DFT results

Within DFT (PBEsol), TaNbN (space group P4/nmm) (+1% biaxial strain in the (110) plane) is found to have a unit-cell edge length a of 3.127 angstrom, a cell parameter along the c axis of 7.990 angstrom, a ρ of 12.24 g/cm³, an average nearest-neighbor distance of 2.215 angstrom, a minimum first-shell coordination distance d_min of Nb of 2.223 angstrom and a longest Nb–neighbour distance in the first coordination sphere of 2.223 angstrom.